Calculated properties

HSE06's gap, shifted by Allen-Heine-Cardona theory (PBEsol) and a learned potential's expansion (of a structure that only it relaxed) gives half-Heusler LiMgBi [F-43m] a calculated forbidden energy gap at a temperature of 300 K of 0.97 eV. Measurements on it find a band gap of 0.4 eV (antifluorite type).